rev-vdW-DF2//r²SCAN+rVV10 run on α-cristobalite SiO2(101) with a single-silanol density of 4.9 nm⁻², reaction O-SiHCl2* + H2O2 → O-SiHCl(OOH)* + HCl (co-reactant's ligand exchange; following O-H* + SiHCl3 → O-SiHCl2* + HCl; the grafted Si is bonded to one O of the surface), periodic cell with a 1.63 nm² cross section (remark: r2SCAN+rVV10 missed its lab check on barriers; a higher saddle may lie on the way) finished: activation energy E_a measured from the adsorbed state = 0.55 eV, saddle-point energy relative to the reactant asymptote = -0.07 eV, reverse barrier from the adsorbed products = 0.41 eV